DFT results

B4PAs2Sb [#25], +1% biaxial strain parallel to (100) by r²SCAN -> maximum first-shell bond length around phosphorus 2.032 angstrom, strain component in the direction normal to (100) -0.254 %
ordered Ga0.5Al0.5P0.25As0.75 [#42], +0.75% biaxial strain parallel to (001) by r²SCAN -> maximum first-shell bond length around phosphorus 2.390 angstrom, strain component in the direction normal to (001) -0.685 %
Ti4PAsBiSb [P2/m], -3% biaxial strain in the (001) plane by r²SCAN -> maximum first-shell bond length around phosphorus 2.400 angstrom, strain component in the direction normal to (001) 3.063 %
GaIn2Cd3P3Se3 [#8], +0.8% biaxial strain parallel to (010) by HSE -> maximum first-shell bond length around phosphorus 2.583 angstrom, strain component in the direction normal to (010) -0.588 %
PdRb2AsP [#11], +1.2% biaxial strain parallel to (001) by r²SCAN -> maximum first-shell bond length around phosphorus 2.404 angstrom, strain component in the direction normal to (001) -1.262 %
ordered Ga0.5Al1.5NP [#6], under uniaxial strain of +1.5% in the [001] direction by r²SCAN -> maximum first-shell bond length around phosphorus 2.386 angstrom, mean ε_trans -0.374 %
ordered Ta0.5Nb0.5As0.5P0.5 [#7], +1.5% biaxial strain parallel to (010) by r²SCAN -> maximum first-shell bond length around phosphorus 2.646 angstrom, strain component in the direction normal to (010) -0.635 %
B3N2P [#44], +2.4% biaxial strain parallel to (100) by GGA-PBEsol -> maximum first-shell bond length around phosphorus 1.957 angstrom, strain component in the direction normal to (100) -0.610 %
GaAl2BP4 [Pmm2], at 1.5 GPa by r²SCAN -> maximum first-shell bond length around phosphorus 2.339 angstrom, ΔV/V -1.449 %
Al3InN3P [#6], -1.5% biaxial strain parallel to (001) by r²SCAN -> maximum first-shell bond length around phosphorus 2.319 angstrom, strain component in the direction normal to (001) 1.079 %
B3PAsSb [#44] by r²SCAN -> maximum first-shell bond length around phosphorus 2.030 angstrom
AlB3P4 [Cm], +1.6% biaxial strain in the (010) plane by r²SCAN -> maximum first-shell bond length around phosphorus 2.327 angstrom, strain component in the direction normal to (010) -0.484 %
InAlPAs [Pmm2], +2% biaxial strain in the (001) plane by r²SCAN -> maximum first-shell bond length around phosphorus 2.569 angstrom, strain component in the direction normal to (001) -2.131 %
ordered CsK0.5Rb0.5AuP [#6], at 4 GPa by HSE -> maximum first-shell bond length around phosphorus 2.391 angstrom, ΔV/V -13.67 %
ordered AlP0.5Sb0.5 [#26], under uniaxial strain of +1.2% in the [001] direction by r²SCAN -> maximum first-shell bond length around phosphorus 2.425 angstrom, mean ε_trans -0.221 %
B4PAsSb2 [Pmm2], at 12 GPa by r²SCAN -> maximum first-shell bond length around phosphorus 1.997 angstrom, ΔV/V -7.788 %